At the DFT (r2SCAN) level, an In atom (bonded to 4 O; to 5 O without the defect; 2.97 Å from the defect) at interstitial H (charge +1; as a hydroxyl; nearest metals Ga at 2.4 Å, Ga at 2.5 Å, Ga at 2.9 Å, In at 3.0 Å and Ga at 3.1 Å) in indium gallium oxide (amorphous, 1 In per 5 Ga) (remark: such values missed their lab check, which had only other elements; a learned potential made the glass; includes a lasting rearrangement of the glass) shows a QCC C_Q for In-115 of 351 MHz and a quadrupolar asymmetry of 0.35.
According to transition-state theory with Eckart tunneling on ωB97M-V//ωB97X-D3(BJ), the gas-phase abstraction Rh(MeCp)(chd) + Br → Rh(cyclo[C(CH2)CHCHCHCH])(chd) + HBr (chd: 1,3-cyclohexadiene) (remark: not checked against measurements) has a common logarithm of the limiting high-pressure reaction probability per collision at 100 °C of -4.5, a common logarithm of the limiting high-pressure reaction probability per collision at 200 °C of -4.3, a common logarithm of the limiting high-pressure reaction probability per collision at 300 °C of -4.2 and a common logarithm of the limiting high-pressure reaction probability per collision at 400 °C of -4.1.
According to r2SCAN ΔSCF on r2SCAN+rVV10 geometries, a C atom (bonded to H, O and C) of intact adsorbed MeCHO on TiO2(001) (anatase, hydroxylated, terminal OH at 4.7 nm⁻²) (surface coverage 0.78 nm⁻²) (remark: not checked against measurements; the real surface's full reconstruction is left out; at best metastable, as a reacted form is lower; less sure, as electrons probably drifted into a level that the hole pulls down) has a core-level C 1s binding-energy shift (relative to C bonded to H, O and C in gaseous MeCHO) of -0.69 eV and a final-state (screening) part of the C 1s shift (relative to C bonded to H, O and C in gaseous MeCHO) of -2.08 eV.
At the PBEsol on rescaled r2SCAN geometries level, a free-standing 0.46 nm diameter [100] nanowire of Nb (space group Im-3m) (3 atoms per repeat) (remark: functionals differ widely on its moments) shows a maximum atomic magnetic moment of 0.00 μB.
According to HSE06 ΔSCF on r2SCAN+rVV10 geometries, an O atom (in O3Ru; bonded to Ru, and to Si of the surface) of reacted RuO4 (split into ORu (on Ge and Si), 2 × O (on Ge and Si) and O (on Si)) on bare Si0.5Ge0.5(100), with buckled dimers (p(2×2)) (coverage 0.82 per nm²) (remark: not checked against measurements; one random arrangement of the alloy; other products may be lower) has an O 1s XPS chemical shift referenced to the O atom bonded to Ru in the free RuO4 molecule of -5.51 eV.
At the DFT (r2SCAN) level, an ordinary In–O bond near the interface between the Al2O3 film and the cation-terminated In0.5Ga0.5As(001) surface (0.5 Å into the amorphous Al2O3 from interface 1, the upper cation-terminated (001) face of In0.5Ga0.5As against Al2O3, total charge 0, reaction: among the atoms of In-O + HF, a step that breaks In-O and F-H and forms O-H) (remark: one path at one site in one model; a more direct path may be much lower; not checked against measurements) shows an ETS − E(site⁰) − E(HF, gas) of 0.51 eV.
At the r2SCAN ΔSCF level, the Ti-C pair (Ti_Ga–C_O) in monoclinic Ga2O3 (charge +1, on the O site with 3 Ga at 1.84 to 1.94 Å and the Ga site with 6 O at 1.94 to 2.07 Å, atom: C with 1 O at 1.56 Å, 2 Ga at 1.96 to 1.97 Å and 1 Ti at 2.04 Å, part of the defect) (remark: such values missed their lab check; less sure, as charge may have moved towards the hole) shows a C 1s BE shift referenced to the C_i defect with charge +4 of -8.03 eV and a C 1s XPS shift due to final-state effects (referenced to interstitial carbon in the +4 charge state) of -1.04 eV.
At the hybrid DFT (HSE06) level, an O vacancy with added N near the interface of monoclinic HfO2(001) on amorphous SiO2 (0.7 Å into the monoclinic HfO2 from interface 1) (remark: one site in one model) shows a total spin moment in charge state +2 of 1 μB, a length of the shortest bond formed by the N atom, with O, charge state +2 of 1.345 angstrom, an IAO partial charge on N (charge state +2) of -0.31 e and a maximum Hirshfeld spin moment on a single atom (N), charge state +2 of 0.61 μB.